Simulation summary

RPA@PBEsol gives Mn2CoNi (space group Cmmm) (remark: doubtful: it includes the strain energy of another functional's geometry) a formation energy per atom of 0.1 eV atom⁻¹.
PET-OMat-S (machine-learned potential) gives Pb3In2Zn2P4 (space group P-3m1) a formation energy per atom of -0.1 eV atom⁻¹.
PBEsol gives Sc4PtNi2Sn (space group R-3m) a formation energy per atom of -0.7 eV atom⁻¹.
MACE-MPA-0 (machine-learned potential) predicts that Zr4N3 (space group R3m) has a formation energy per atom of -1.5 eV atom⁻¹.
PET-MAD-S 1.6 (machine-learned potential) gives CuGa2PS2 (space group I-4m2) a formation energy per atom of -0.7 eV atom⁻¹.
HSE06 gives SrPtSb2O6 (space group R3) (remark: doubtful: it includes the strain energy of another functional's geometry) a formation energy per atom of -1.2 eV atom⁻¹.
LAK predicts that HfPd2Cu (space group P4/mmm) has a formation energy per atom of -0.4 eV atom⁻¹.
vdW-DF-cx predicts that Hf2Ni12Si7 (space group P-3) (remark: doubtful: it includes the strain energy of another functional's geometry) has a formation energy per atom of -0.7 eV atom⁻¹.